Computed values

compound  symmetry  case  theory  remark  result
CaCu2HfS4  No. 23  at 3 GPa  HSE06 hybrid DFT  -  theoretical direct band gap 1.593 eV; median of the optical transition energies 5.499 eV
HgCdSeTe  No. 115  -  DFT (PBEsol)  -  volume per atom 31.5 Å^3/atom
MoMnIr2  P4/mmm  -  DFT (PBEsol)  -  bulk modulus 316 GPa
IrCu4Al5  No. 123  -  PET-OMat-S (machine-learned potential)  doubtful: it relaxed to a cell whose proportions differ from the given one's by over 8%  volume per atom 13.3 Å^3/atom
Fe2Rh4InGa  P4/mmm  -  DFT (PBEsol)  -  electronic DOS in a window of about ±0.2 eV centered on the Fermi energy 0.615 states/eV per atom; spin polarization near the Fermi level -56.72 %; maximum atom-resolved spin moment 3.146 μB; MAE per atom (> 0 for easy axis) -0.135 meV per atom; magnetocrystalline anisotropy energy density (positive for an easy axis) -1.558 MJ/m³; M_orb for the most magnetic atomic species 0.071 μB
Rb3NiO2  No. 136  FM state  MS-B86bl  -  maximum atom-resolved spin moment 0.829 μB
Ti2Pt2SiGe  No. 11  at 8 GPa  DFT (PBEsol)  doubtful: the average over energy may be far from the value at the Fermi level itself, and can even change the other way  electronic DOS in a window of about ±0.4 eV centered on the Fermi energy 0.411 states/eV per atom
MnFeGe  Pmmn  +1.6% biaxial strain in the (001) plane  DFT (PBEsol)  -  total magnetic moment per atom 1.60 Bohr magnetons per atom